Simulation summary

Zr₂NbAu in P4/mmm, neutral Au-on-Nb antisite (AuNb), 32-atom simulation cell by r2SCAN => mean outward shift of the defect site's first shell of neighbours 0.011 Å, largest shift of a host atom 0.060 Å